| compound | symmetry | theory | elastic shear modulus [GPa] | modulus of elasticity in tension [GPa] | experiment |
|---|---|---|---|---|---|
| Rb2NaAu3Bi2 | R3m | r2SCAN+rVV10 | 9 | 24 | - |
| TmNiSi | Pnma | DFT (PBE) | 67.3 | 170 | - |
| SmRhIn2 | Cmcm | DFT (PBE) | 27.3 | 74 | - |
| Al2SiO5 | P2_1/m | r2SCAN meta-GGA | 72.4 | 184 | Al2SiO5 (sillimanite, Pnma): shear modulus = 91.5 GPa (single crystal, 298 K, isotropic aggregate value), Young's modulus = 236 GPa (single crystal, isotropic average) |
| rhombohedral bismuth(III) selenide | - | r2SCAN+rVV10 | 20 | 51 | Bi2Se3 (rhombohedral, R-3m): Young's modulus = 58.6 GPa (298 K, 360 nm polycrystalline (001)-oriented film on sapphire, nanoindentation) |
| SrLuMgInSe5 | Cmc2_1 | r2SCAN+rVV10 | 29 | 75 | - |
| TlTaS3 | R-3 | r2SCAN+rVV10 | 12.8 | 34.7 | - |
| TlMn2CrO6 | Cm | r2SCAN+rVV10 | 32 | 83 | - |
| BaCeF6 | Cmme | r2SCAN+U | 15 | 41 | - |
| chromium oxide hydroxide | Pnma | r2SCAN meta-GGA | 91 | 225 | - |
| BaP3 | C2/m | r2SCAN meta-GGA | 25 | 64 | - |
| Re2OsAl4Si2 | P4/mmm | r2SCAN meta-GGA | 172.5 | 409 | - |
| NaScS2 | R-3m | r2SCAN meta-GGA | 38.8 | 95 | - |
| C11b FeAl2 | - | DFT (PBE) | 113 | 271 | - |
| CsHg4P3 | P4/mmm | r2SCAN+rVV10 | 9 | 25 | - |
| aluminum metaborate | P2_1 | r2SCAN+rVV10 | 110 | 260 | - |